Calculated properties

C2InNaO6 (space group R-3)
functional: r²SCAN
bulk modulus K: 66 GPa

BiSc3Te2 (space group Immm)
functional: r²SCAN+rVV10, with independent particles
film k at 365 nm: 1.69
n_film(365 nm): 2.72

hexagonal Si2Ta (11-21)
functional: r²SCAN
workfunction: 4.40 eV
measured: Si2Ta (P6222): work function = 4.71 eV (298 K)

VFe14Al (space group Cmmm)
functional: r²SCAN
formation energy: -0.08 eV/atom

AlGeTe (space group R-3m)
functional: r²SCAN+rVV10
bulk modulus K: 32 GPa

α-Mg3N2
functional: r²SCAN+rVV10
rigidity modulus: 86 GPa
Young modulus: 208 GPa

Ge2Sb2Zr5 (space group P21/c), no spin
functional: r²SCAN+rVV10
mass density: 7.37 g cm⁻³
atomisation energy per atom: 5.77 eV/atom
density of states at the Fermi level: 0.366 per eV per atom

BCsN2Na2 (space group I4/mmm)
functional: MPB, on r²SCAN with the gap of HSE06
min. pitch of two adjacent waveguides operating at 450 nm: 826 nm

Mg2O4Ti (space group P4122)
functional: r²SCAN
degree of cancellation of the positive thermal expansivity contribution by negative-γ phonon modes at room temperature (r2SCAN meta-GGA): 0.00 %
mean linear thermal expansion coefficient at room temperature within the full quasi-harmonic approximation (r2SCAN): 7.9 ppm/K
r2SCAN thermal pressure coefficient between 300 and 1000 K: 4.46 MPa/K
measured: Mg2O4Ti (Fd-3m): linear thermal expansion coefficient = 10.97 10⁻⁶/K (298 to 1273 K)

GePd4 (space group P-1)
functional: r²SCAN
bulk modulus K: 164 GPa

Heusler AlFe2V
functional: r²SCAN, at 300 K with vibrations
r2SCAN volume at room temperature including vibrational effects: 11.41 Å³/atom

Ag2CdSiTe4 (space group I-4)
functional: r²SCAN
calculated EP at the smallest direct gap: 2.85 eV

BaMg2S3 (space group C2/m)
functional: HSE
average volume per atom: 22.4 Å³/atom

Pd3Se8Ta2 (space group Pbam)
functional: HSE
calculated E_gap: 1.24 eV

N5ScZr4 (space group I4/m)
functional: r²SCAN
mass density: 6.69 g cm⁻³
energy above the convex hull of competing phases: 5 meV per atom
atomisation energy per atom: 7.08 eV/atom
density of states at the Fermi level: 0.29 per eV per atom

BaCu2GeS4 (space group P3121)
functional: an optimally tuned hybrid (PBE-based)
tuned fraction of short-range exact exchange: 26.7 %
Wannier spread Ω of the orbital used for tuning: 0.69 Å²